Simulation summary

PBEsol predicts that MnP-type PtGe [Pnma] (remark: without LO-TO splitting) has a maximum zone-center phonon frequency (no LO-TO splitting) of 251 1/cm. r2SCAN+rVV10 predicts that Ge$_{6}$SiC [P3m1] has a volume of 20 Å³/atom.